Computed values

hybrid DFT (HSE06) run on AlBGa4N6 (space group R3, No. 146), under 4 GPa finished: volume per atom = 10.0 A^3/atom